When MnO (I-4m2) is calculated with HSE06 hybrid DFT, the calculated band gap is 1.77 eV. In the lab, MnO (Fm-3m) shows a band gap of 3.7 eV.

When rhombohedral CsF7Se (R3) is calculated with r2SCAN meta-GGA, the calculated band gap is 0.28 eV.